Simulation summary

Task: estimate the r2SCAN+rVV10 result for Al₄Tl₂Te₉ (P1̄).
Answer: theoretical density 5.77 g/cm3 and E_coh 3.29 eV atom⁻¹

Q: What does r2SCAN linear response give for LiCoF4 (P21/c)?
A: The width of the magnon spectrum calculated by linear response is 38 meV.

Task: estimate the DFT (r2SCAN) result for YFe3Co2 (P6/mmm).
Answer: atomic volume 14 Å³ per atom

Task: estimate the DFT (r2SCAN) result for Re₂MoSe₄ (P1̄).
Answer: magnetic moment 0.0 Bohr magnetons per atom

Q: What does r2SCAN+D4 give for Al₂Hg₃Cl₈ (P1̄)?
A: The theoretical density is 4.41 g/cm3 and the decomposition energy (negative if stable) is -10 meV atom⁻¹.

Task: estimate the DFT (r2SCAN) result for Th₂N₂S (P3̄m1).
Answer: theoretical density 8.95 g/cm3, decomposition energy (negative if stable) -289 meV atom⁻¹ and E_coh 7.14 eV atom⁻¹
In the lab, it shows a density of 9.04 g/cm³ (Ce2O2S type, X-ray density, X-ray diffraction).

Task: estimate the DFT-PBE result for PtGeS (P2₁3).
Answer: theoretical density 9.49 g/cm3, decomposition energy (negative if stable) 14 meV atom⁻¹ and E_coh 4.69 eV atom⁻¹

Task: estimate the PBEsol, harmonic result for ordered K₀.₅Li₀.₅BeH₃ (C2).
Answer: PBEsol frequency of the lowest zone-center optical mode (imaginary given as negative) 157 cm^-1, GGA-PBEsol frequency of the top Gamma-point phonon excluding the LO shift 1913 cm^-1, min ωph(q) over cell-doubling q (PBEsol, < 0 if imaginary) 59 cm^-1, maximum lattice vibrational frequency at the PBEsol level 1955 cm^-1, ⟨ωph⟩ from PBEsol 773 cm^-1 and ω_upper/ω_lower for the first phonon band gap (PBEsol, 1 if none) 1.02

Task: estimate the r2SCAN+rVV10 result for GdKTe₂ (R3̄m).
Answer: maximum atomic magnetic moment μ_max 7.03 Bohr magnetons, magnetization 0.00 T and energy of the lowest non-ferromagnetic order relative to the ferromagnetic state -1 meV per magnetic atom

Q: What does DFT-PBEsol give for ThAl₂SrO₆ (I4/mmm)?
A: The magnetic moment is 0.0 Bohr magnetons per atom.

Q: What does DFT-PBE give for 2H-copper(I) ferrite?
A: The theoretical density is 5.41 g/cm3, the decomposition energy (negative if stable) is 43 meV atom⁻¹ and the E_coh is 4.57 eV atom⁻¹.
As measured, CuFeO2 (delafossite, R-3m) has a density of 5.41 g/cm³.

Task: estimate the DFT-PBE result for D022 tantalum trialuminide (I4/mmm).
Answer: magnetic moment 0.0 Bohr magnetons per atom

Task: estimate the DFT (r2SCAN) result for AlMnY (P4₁22).
Answer: theoretical density 4.72 g/cm3, E_coh 4.03 eV atom⁻¹ and DOS at EF 0.899 per eV per atom

Q: What does DFT (r2SCAN) give for Tl3Mo3SbSe3 (P63/m)?
A: The theoretical density is 7.79 g/cm3, the decomposition energy (negative if stable) is 50 meV atom⁻¹ and the E_coh is 3.69 eV atom⁻¹.

Q: What does hybrid DFT (HSE06) give for YTlS₂ (R3̄m)?
A: The atomic volume is 26 Å³ per atom.

Task: estimate the r2SCAN+U result for NiCuLiF₆ (P4₂nm).
Answer: theoretical density 4.30 g/cm3